* rhombohedral La₇PtCl₁₂ (R-3): r²SCAN+rVV10 electrons per atom (filled shells, La 5d) 1.7, band centre from the Fermi level (filled shells, La 5d) -3.41 eV, electrons per atom (filled shells, La 4f) 0.2, band centre from the Fermi level (filled shells, La 4f) -3.45 eV, electrons per atom (filled shells, Pt 5d) 8.5, band centre from the Fermi level (filled shells, Pt 5d) -4.06 eV